Calculated properties

[r2SCAN] Ti2MnFe in P4/mmm: reflectance at 450 nm = 47 %, reflectance at 550 nm = 46 %, reflectance at 633 nm = 47 %, reflectance at 650 nm = 47 %
[r2SCAN] YSc2Zn3 in P4/mmm: Vzz at the Y nucleus = -3.05 ×10²¹ V/m², EFG asymmetry parameter η at the Y site = 0.00, Vzz at the Sc nucleus = 0.38 ×10²¹ V/m², EFG asymmetry parameter η at the Sc site = 0.00, absolute value of eQV_zz/h at the scandium nucleus = 2.00 MHz, highest-frequency Sc NQR line = 0.428 MHz
[r2SCAN] Ba2YPd4Sn3 in P-4m2: ε2^inter(3 eV) = 6.9, ε2^inter(5 eV) = 6.1
[r2SCAN] TlNi2S3 in P-3m1: formation energy = -0.5 eV/atom
[r2SCAN + spin-orbit coupling] CsLuCdTe3 in Cmcm: bandgap (r2SCAN, SOC included) = 1.60 eV
[HSE06] CaInBi in Pnma: computed SOC-corrected band gap = 0.00 eV
[r2SCAN+rVV10] C10H28Cl4P4Si in P-1: effective hole mass at 3 degrees from the direction perpendicular to the a–c plane = 7.0 m_0, hole effective mass at 15 degrees from the direction perpendicular to the ab plane = 38 m_0
[r2SCAN] YZn3 in Cmcm: dNN(Zn–Zn) = 2.65 Å, Y–Zn nearest-neighbor distance = 2.97 Å
[r2SCAN] AgCrGeSe3 in Cmcm: largest sphere-integrated spin magnetic moment = 2.89 μ_B, mean spin-splitting energy over the uppermost 1 eV of the occupied bands = 0.042 eV, average spin splitting within 1 eV above the conduction band minimum = 0.052 eV, energy change from the most favourable altermagnetic order to the most favourable competing order = 0.7 meV per magnetic atom
[r2SCAN+U] CaAg2PuCl8 in P2/m: ⟨V_Bader⟩(Ag) = 19.7 Å3, ⟨V_Bader⟩(Ca) = 13.4 Å3, ⟨V_Bader⟩(Pu) = 18.5 Å3, ⟨V_Bader⟩(Cl) = 31.6 Å3
[r2SCAN+rVV10] RbLiTcBr6 in P-31c: energy separation to the next valence band of the same spin = 0.00 eV
[r2SCAN] BaMgGaSn2 in I-4m2: Ba 5d PDOS at EF (states/eV/Ba atom) = 0.48, Ga 4s PDOS at EF (states/eV/Ga atom) = 0.17, Ga 4p PDOS at EF (states/eV/Ga atom) = 0.41, Sn 5s PDOS at EF (states/eV/Sn atom) = 0.12, Sn 5p PDOS at EF (states/eV/Sn atom) = 0.50